Simulation summary

Within r2SCAN meta-GGA, zirconium diboride (I4_1/amd) is found to have a total magnetic moment per atom of 0.0 μ_B/atom.